Simulation summary

Crystal  Method  Remark  Result
the gas-phase dissociative electron attachment e⁻ + HfClBr3 → HfClBr2 + Br⁻  B2GP-PLYP-D3(BJ)//ωB97X-D3(BJ)  not checked against measurements  Eth (thermochemical, 0 K) 1.39 eV
CH3CH(CH3)OH* → CH3CH(CH3)O* + H* on the Al-terminated Al3Ti(110) surface  RPBE//rev-vdW-DF2  -  energy barrier for the surface reaction from the adsorbed initial state 0.70 eV; Ea,app (from the gas-phase reactant) 0.47 eV